DFT results

* CaMg2CdO4 in Cmmm, -1.5% biaxial strain in the (001) plane: PET-OMat-S (machine-learned potential) strain energy 4.419 meV/atom, mean in-plane stress (negative in compression) -3.939 GPa
* Al2In2SbAs3 in P-4m2, tetragonal, -1.5% uniaxial strain along [001]: vdW-DF3-opt2 strain energy 0.968 meV/atom, stress along the uniaxial loading direction (positive for tension) -0.713 GPa
* chalcopyrite CuBS2, +2% biaxial strain in the (110) plane: r²SCAN strain energy 8.863 meV/atom, mean in-plane stress (negative in compression) 4.915 GPa
* AlIn3P2As2 in Amm2, orthorhombic, +0.5% uniaxial strain along [001]: r2SCAN+D3(BJ) strain energy 0.122 meV/atom, stress along the uniaxial loading direction (positive for tension) 0.312 GPa
* MgScNO in P4/mmm, -1.2% uniaxial strain along [001]: WC strain energy 1.440 meV/atom, stress along the uniaxial loading direction (positive for tension) -3.710 GPa
* SrCaO2 in I41/amd, +1.5% uniaxial strain along [110]: MACE-MPA-0 (machine-learned potential) strain energy 1.625 meV/atom, stress along the uniaxial loading direction (positive for tension) 2.169 GPa
* sphalerite ZnTe, +2.25% shear strain between [001] and [110]: mBEEF strain energy 2.283 meV/atom, shear stress component 0.663 GPa
* Hf2Sn3S10 in P-3m1, +1.8% shear strain between [11-20] and [0001]: rVV10 strain energy 0.220 meV/atom, shear stress component 0.170 GPa
* GaScN2 in P3m1, trigonal, -3% uniaxial strain along [1-100]: PBEsol strain energy 6.518 meV/atom, stress along the uniaxial loading direction (positive for tension) -5.207 GPa
* greenockite (CdS), +2% uniaxial strain along [0001], other dimensions held: r2SCAN+D3(BJ)-ATM strain energy 2.944 meV/atom, stress along the uniaxial loading direction (positive for tension) 1.868 GPa
* α-PbO2-type GeO2, +1.5% biaxial strain in the (001) plane: LAK strain energy 5.196 meV/atom, mean in-plane stress (negative in compression) 7.038 GPa
* LT-Mo2ZrO8, -2% uniaxial strain along [001]: PET-MAD-S 1.6 (machine-learned potential) strain energy 2.081 meV/atom, stress along the uniaxial loading direction (positive for tension) -1.772 GPa